- reaction Rh(MeCp)(chd)* + O* → Rh(chd)* + cyclo[C(CH3)(O)CHCHCHCH]* on Rh(111), chd: 1,3-cyclohexadiene: harmonic transition-state theory on optB88-vdW//rev-vdW-DF2 (remark: the same calculation in rev-vdW-DF2 missed its lab check on barriers; the path may rise further; only an estimate, as no saddle converged) log10 of the forward rate constant in s⁻¹ at 200 °C, per site at unit coverages 9.7, log10 of the forward rate constant in s⁻¹ at 300 °C, per site at unit coverages 10.1, log10 of the forward rate constant in s⁻¹ at 400 °C, per site at unit coverages 10.4, log10 of the site-normalized backward rate constant in s⁻¹ at unit coverages, 300 °C 0.8
- gaseous Ru(PhEt)(cod), name: (1,5-cyclooctadiene)(ethylbenzene)ruthenium: ωB97X-D3(BJ) Hirshfeld charge q(Ru) 0.33 e, Hirshfeld charge on the ethylbenzene ligand 0.04 e, Hirshfeld charge on the 1,5-cyclooctadiene ligand -0.37 e
- freestanding polar orthorhombic (Pmn2_1) HfO₂ (110) slab with 5 cation layers, hkl in the 3.4 × 5.1 × 3.8 Å cell setting, NH-for-O substitution at 2 per 47 Å² on each face: r2SCAN+rVV10 (remark: not checked against measurements) surface energy γ (mean of both faces, relative to the crystal and free NH3 and H2O at 0 K) 2.39 J m-2, energy above the monoclinic bulk (space group P21/c), with NH₃ and H₂O referenced to the free molecules at 0 K 805.0 meV per cation, ΔE_bulk of the parent phase relative to the m-phase (P21/c) 109.9 meV per cation, reaction energy relative to the bare film per O replaced by NH, with NH₃ consumed and H₂O released (negative if favorable) 1.060 eV
- amorphous In-Ga-Zn-O (In:Ga:Zn = 2:1:1), Zn atom (bonded to 4 O at 1.92 to 2.11 Å), pristine, quenched model 7: HSE06 on r2SCAN geometries (remark: such values missed their lab check; a learned potential made the glass) ⁶⁷Zn quadrupole coupling constant (C_Q) 22.8 MHz